Computed values

Fm-3m TiN(100) on Fd-3m TiW(100) [bcc (100)]
functional: r2SCAN+rVV10
work of separation: 2.46 J/m²
shortest distance across: 2.04 Å
contact potential: -1.03 eV

tetragonal CaHCl(001)/cubic Si(100)
functional: r2SCAN+rVV10 with HSE06 band edges
valence offset (film less substrate): -1.31 eV
conduction offset (film less substrate): 2.49 eV

Sb$_3$Ti on Al$_2$O$_3$
functional: r2SCAN with HSE06 band edges
remark: a learned potential made the glass; doubtful
hole barrier: 3.81 eV

hexagonal MnSb(10$\bar{1}$0) contact to tetragonal CuAlS$_2$(101)
functional: r2SCAN+rVV10 with HSE06 band edges
remark: this method failed a lab check: a barrier's change between two metals on one substrate
electron barrier: 1.85 eV
hole barrier: 1.29 eV

TiO$_2$(101) (P4$_2$/mnm) with a tetragonal MgF$_2$(101) overlayer, fit 3
functional: r2SCAN+rVV10
work of separation: 2.20 J/m²
shortest distance across: 2.04 Å
interface dipole: 0.129 eV

β-AlGaO3/β-Al0.75In0.25GaO3 on β-AlGaO3(010)
functional: a dielectric-dependent hybrid with spin–orbit coupling
electron barrier from the first layer into the second: -0.654 eV
calculated first layer's gap: 6.41 eV
calculated second layer's gap: 5.66 eV

monoclinic PbTi$_3$O$_7$(001) with a trigonal Sb$_2$Te(0001) overlayer
functional: r2SCAN+rVV10
shortest distance across: 2.28 Å
interface dipole: 0.935 eV

P63mc MoN(10-10) on R-3m NaErS2(10-14)
functional: r2SCAN+rVV10
remark: this method failed a lab check: work of separation
work of separation: 1.05 J/m²

AlAs$_{0.1875}$P$_{0.6875}$Sb$_{0.125}$–In$_x$Al$_{1-x}$As (x = 0.0625) heterointerface (substrate: GaAs(110))
functional: HSE06 with spin–orbit coupling
electron barrier from the first layer into the second: 0.218 eV
hole barrier from the first layer into the second: -0.0223 eV
calculated first layer's gap: 1.70 eV
calculated second layer's gap: 1.90 eV

monoclinic Y$_2$GeO$_5$(10$\bar{1}$) with a tetragonal HgCdTe$_2$(001) [zincblende (100)] overlayer
functional: r2SCAN+rVV10
work of separation: 0.423 J/m²
shortest distance across: 2.50 Å
interface dipole: -0.602 eV

P42/mnm Ti2N(111) on F-43m GaP(110)
functional: r2SCAN+rVV10
remark: this method failed a lab check: work of separation
work of separation: 2.70 J/m²

TiN/CdS(0001) stack
functional: r2SCAN with HSE06 band edges
remark: this method failed a lab check: a barrier's change between two contacts on one III–V crystal; this method failed a lab check: a barrier's change between two nitrides or other such compounds on Si or Ge
electron barrier: 0.167 eV
hole barrier: 2.00 eV

trigonal La$_2$O$_2$S(01$\bar{1}$1) with a cubic Ca(100) overlayer
functional: r2SCAN+rVV10
shortest distance across: 2.24 Å
interface dipole: 0.714 eV

orthorhombic CoGe$_2$(201) with a hexagonal Sc$_5$Si$_3$(10$\bar{1}$0) overlayer
functional: r2SCAN+rVV10
work of separation: 2.88 J/m²
shortest distance across: 2.42 Å
contact potential: -1.74 eV

cubic Al(111) contact to tetragonal LaCuOSe(101), fit 2
functional: r2SCAN+rVV10 with HSE06 band edges
remark: this method failed a lab check: a barrier's change between two metals on one substrate
electron barrier: 1.44 eV
hole barrier: 1.18 eV

tetragonal PdHg(101) with an orthorhombic RuB$_2$(100) overlayer
functional: r2SCAN+rVV10
work of separation: 2.49 J/m²
shortest distance across: 2.16 Å
contact potential: 0.416 eV